{"compound": "Nb4CoGa", "space_group": "P4/mcc", "system": "temperature: 300", "method": "DFT-r2SCAN", "r2SCAN BTE 4ph share of heat-carrying phonon scattering at room temperature [%]": 5.8, "phonon mean free path at which the normalized cumulative κ_L reaches 0.5 (BTE with r2SCAN, T = 300 K) [nm]": 52.1}
{"compound": "Co2IrPd7", "space_group": "P4/mmm", "method": "DFT-r2SCAN", "incompressibility [GPa]": 196}
{"compound": "FeSbO4", "space_group": "P2/c", "method": "r²SCANh", "calculated minimum direct band gap [eV]": 3.37, "theoretical density [g/cm³]": 5.47, "decomposition energy (negative if stable) [meV atom⁻¹]": 63, "measured": "FeSbO4 (rutile, P42/mnm): density 6 g/cm³ (powder)"}
{"compound": "AcCu7In6O14", "space_group": "R-3", "method": "r²SCANh", "calculated band gap [eV]": 1.67}
{"compound": "LaC6N9", "space_group": "Cmcm", "method": "DFT-r2SCAN", "theoretical density [g/cm³]": 2.31, "decomposition energy (negative if stable) [meV atom⁻¹]": 279, "crystal binding energy relative to isolated atoms [eV atom⁻¹]": 5.84}
{"compound": "Mg3WO6", "space_group": "P2_1/c", "method": "DFT-HSE06", "E_f [eV atom⁻¹]": -2.53}
{"compound": "WMo2C3", "space_group": "P-6m2", "method": "DFT-r2SCAN", "V/N [Å³ per atom]": 10.4}
{"compound": "Ni4Ge3Si", "space_group": "P2_1/m", "method": "DFT-r2SCAN", "E_f [eV atom⁻¹]": -0.31}